Calculated properties

Experiment gives BiFeO3 (R3c) an ordered moment of 3.75 μB (for Fe). With DFT-r2SCAN, we obtain for β-BiFeO3 [Pnma] (remark: not the ground state) a largest spin moment on one atom of 4.076 μB.